Computed values

Calculations on a sheet of Bi2Sb2SeTe5 (uniaxially strained by +0.75% along a shortest lattice vector) with GGA-PBEsol yield an in-plane strain perpendicular to the loading direction of -0.199 %. Calculations on a sheet of Zr2Sn2SSe7 (in-plane uniaxial ε = -1.2%, ⊥ shortest lattice translation) with GGA-PBEsol yield an in-plane strain perpendicular to the loading direction of 0.485 %. With GGA-PBEsol, we obtain for a sheet of AgBiCl4 (uniaxially strained by +1% along a shortest lattice vector) an in-plane strain perpendicular to the loading direction of -0.448 %. With GGA-PBEsol, we obtain for a sheet of NaSbSeTe (-2.4% uniaxial strain along a shortest lattice vector) an in-plane strain perpendicular to the loading direction of 1.282 %. Calculations on a sheet of TaWS4 (in-plane uniaxial ε = +1.5%, ⊥ shortest lattice translation) with GGA-PBEsol yield an in-plane strain perpendicular to the loading direction of -0.357 %. With r²SCAN, we obtain for a sheet of TiPt2S2Se4 (uniaxially strained by -2% along a shortest lattice vector) an in-plane strain perpendicular to the loading direction of 0.501 %. With r²SCAN, we obtain for a sheet of TaMoSeTe3 (in-plane uniaxial ε = +0.5%, ⊥ shortest lattice translation) an in-plane strain perpendicular to the loading direction of -0.041 %. Calculations on a sheet of TiBr3 (-1.5% uniaxial strain along a shortest lattice vector) with GGA-PBEsol yield an in-plane strain perpendicular to the loading direction of 0.356 %. Calculations on a sheet of GeBiSbTe4 (in-plane uniaxial ε = +1%, ⊥ shortest lattice translation) with GGA-PBE yield an in-plane strain perpendicular to the loading direction of -0.185 %. Calculations on a sheet of HfSnSe4 (uniaxially strained by +1% along a shortest lattice vector) with GGA-PBE yield an in-plane strain perpendicular to the loading direction of -0.346 %. With GGA-PBE, we obtain for a sheet of tungsten disulphide (in-plane uniaxial ε = -0.75%, ⊥ shortest lattice translation) an in-plane strain perpendicular to the loading direction of 0.123 %. With GGA-PBEsol, we obtain for a sheet of germanium monoselenide (uniaxially strained by +1.6% along a shortest lattice vector) an in-plane strain perpendicular to the loading direction of -1.072 %. With GGA-PBE, we obtain for a sheet of WMoO6 (uniaxially strained by -1.2% along a shortest lattice vector) an in-plane strain perpendicular to the loading direction of 0.327 %. With r²SCAN, we obtain for a sheet of WMo3O12 (in-plane uniaxial ε = +1%, ⊥ shortest lattice translation) an in-plane strain perpendicular to the loading direction of -0.094 %. Calculations on a sheet of WReS4 (in-plane uniaxial ε = -2%, ⊥ shortest lattice translation) with LDA yield an in-plane strain perpendicular to the loading direction of 0.533 %. With LDA, we obtain for a sheet of HfZrSe4 (+3% uniaxial strain along a shortest lattice vector) an in-plane strain perpendicular to the loading direction of -0.607 %.